We ran r2SCAN on Au₃SrBa (Cmcm, orthorhombic) (remark: metallic, and in good metals electrons carry most of the heat) and found that its B/G ratio is 2.56, its P-wave velocity V_P is 2.77 km/s, its transverse sound velocity is 1.40 km/s, its average sound speed v_avg is 1.57 km/s, its Debye characteristic temperature is 152 K and its minimal lattice thermal conductivity (k_min) is 0.33 W/mK. We ran r2SCAN on Ir₆MnCr (P-6m2, hexagonal) (remark: metallic, and in good metals electrons carry most of the heat) and found that its B/G ratio is 1.89, its P-wave velocity V_P is 5.13 km/s, its transverse sound velocity is 2.86 km/s, its average sound speed v_avg is 3.18 km/s, its Debye characteristic temperature is 395 K and its minimal lattice thermal conductivity (k_min) is 1.1 W/mK. When Ga₄NiCoSc₂ (Amm2, orthorhombic) is calculated with r2SCAN (remark: metallic, and in good metals electrons carry most of the heat), the B/G ratio is 2.02, the P-wave velocity V_P is 5.48 km/s, the transverse sound velocity is 2.99 km/s, the average sound speed v_avg is 3.33 km/s, the Debye characteristic temperature is 400 K and the minimal lattice thermal conductivity (k_min) is 1.0 W/mK. When GaMn₆ZrGe₅ (P-6m2, hexagonal) is calculated with r2SCAN (remark: metallic, and in good metals electrons carry most of the heat), the B/G ratio is 1.38, the P-wave velocity V_P is 5.96 km/s, the transverse sound velocity is 3.62 km/s, the average sound speed v_avg is 4.00 km/s, the Debye characteristic temperature is 491 K and the minimal lattice thermal conductivity (k_min) is 1.3 W/mK. When Mn6Ge2P (P-62m) is calculated with r2SCAN (remark: metallic, and in good metals electrons carry most of the heat), the B/G ratio is 1.77, the P-wave velocity V_P is 6.05 km/s, the transverse sound velocity is 3.44 km/s, the average sound speed v_avg is 3.82 km/s, the Debye characteristic temperature is 479 K and the minimal lattice thermal conductivity (k_min) is 1.3 W/mK. We ran r2SCAN on PtRhMoTa (Pmmm, orthorhombic) (remark: metallic, and in good metals electrons carry most of the heat) and found that its B/G ratio is 1.92, its P-wave velocity V_P is 5.50 km/s, its transverse sound velocity is 3.05 km/s, its average sound speed v_avg is 3.40 km/s, its Debye characteristic temperature is 408 K and its minimal lattice thermal conductivity (k_min) is 1.0 W/mK. We ran r²SCAN+U on Fe₄CoMgO₈ (R3m, rhombohedral) and found that its B/G ratio is 2.39, its P-wave velocity V_P is 7.65 km/s, its transverse sound velocity is 3.97 km/s, its average sound speed v_avg is 4.44 km/s, its Debye characteristic temperature is 601 K and its minimal lattice thermal conductivity (k_min) is 1.8 W/mK. When BaYNi2P2 (P-3m1) is calculated with r2SCAN (remark: metallic, and in good metals electrons carry most of the heat), the B/G ratio is 2.00, the P-wave velocity V_P is 5.31 km/s, the transverse sound velocity is 2.91 km/s, the average sound speed v_avg is 3.25 km/s, the Debye characteristic temperature is 361 K and the minimal lattice thermal conductivity (k_min) is 0.86 W/mK.